Computed values

gas-phase dissociative ionization e⁻ + Zr(NMe2)(OH)2 → Zr(NMe2)(OH)⁺ + OH + 2 e⁻ by CCSD(T)//ωB97X-D3(BJ) (remark: not checked against measurements) → thermodynamic energy threshold E_thr at 0 K 11.45 eV
bare Mo(110) slab, tetrakis(dimethylamido)hafnium adsorbed on a full inhibitor layer of (dimethylamino)trimethylsilane (bound by SiMe3(NMe2) → SiC5H14N* + ½ H2; 2.0 per nm²), less one molecule per cell,, 1.54 nm² slab cell, gas phase at 10 Pa by transition-state theory on optB88-vdW//r2SCAN+rVV10 (remark: not checked against measurements; with estimated vibrations) → log10(θ) at adsorption-desorption equilibrium for the intact molecule, 250 °C, reactions ignored 0.0
Si(100)-(2×1), with one Cl on each dimer atom, etch step (*Si)2SiCl2 + H2O(g) → (*Si)SiCl2(OH) + *SiH (H2O breaking the Si-Si back bond; once the site has reacted with 1 Cl2), 1.18 nm² cell by transition-state theory on RPBE//r2SCAN+rVV10 (remark: r2SCAN+rVV10 missed its lab check on barriers; includes the strain of a crowded layer) → base-10 logarithm of the reaction rate in s⁻¹ per unoccupied site, starting from the gaseous reactant at 1 Torr and 25 °C -11.8, base-10 logarithm of the reaction rate in s⁻¹ per unoccupied site, starting from the gaseous reactant at 1 Torr and 250 °C -6.2, base-10 logarithm of the reaction rate in s⁻¹ per unoccupied site, starting from the gaseous reactant at 1 Torr and 600 °C -3.1
elementary step CH2C(NH)NH2* → CH2C(N)NH2* + H* at the Ni/Si-terminated (111) surface of NiSi by rev-vdW-DF2 (remark: not checked against measurements) → ΔE of reaction with adsorbates at infinite separation -0.49 eV